DFT results

Calculations on Zn₄AuCa₂Si₃ (P4̄m2, no. 115) with HSE yield an electronic density of states near the Fermi level (within about 0.4 eV) of 0.206 states/eV per atom.